Task: estimate the SCAN result for orthorhombic TaWSi4 (F222).
Answer: density of states within about 0.4 eV of the Fermi energy 0.363 states/eV per atom

Q: What does PBE+D3(BJ) give for a P substitutional on S (site 1 of 2) in rhombohedral Al2SeS (R3m) (substituted fraction x = 1/8) (remark: doubtful: the moment doesn't fit the electron count, so bands are partly filled on this k-mesh)?
A: The net μ_spin per cell is 0.790 μ_B and the maximum spin magnetic moment on a single atom is 0.146 μ_B.

Task: estimate the LDA result for a Ni substitutional on Al (next to 1 As and 3 P) in monoclinic Ga3Al2P3As2 (Cm) (substituted fraction x = 1/6) (remark: doubtful: the moment doesn't fit the electron count, so bands are partly filled on this k-mesh).
Answer: net μ_spin per cell 1.521 μ_B and maximum spin magnetic moment on a single atom 0.637 μ_B

Task: estimate the PBEsol result for the (010) monoclinic Ti2PtNiSi2 surface (P2_1/m) (film 5.6 angstroms in thickness).
Answer: surface energy 2.67 J m-2

Task: estimate the LDA result for a free-standing 2D crystal of monoclinic SnGeS4 (P2/m) (3 ML).
Answer: electron affinity 5.74 eV

Q: What does PBE give for the (11-20) wurtzite SiGe surface (film thickness: 5.9 Å, termination: H)?
A: The surface formation energy with respect to the bulk and H2 molecules is 0.233 J m-2.

Q: What does r2SCAN give for B substituting for C (site 2 of 2) in 4H-SiC (P63mc) (under -1% of biaxial strain in the (0001) plane, 1 in 16) (remark: doubtful: it includes the strain energy of another functional's geometry)?
A: The ΔE_sub is 2.43 eV.

Q: What does r2SCAN+D3(BJ) give for the (0001) trigonal YbMg2Sb2 surface (P-3m1) (film 14.8 angstroms in thickness) (remark: doubtful: it includes the strain energy of another functional's geometry)?
A: The surface energy is 0.74 J m-2.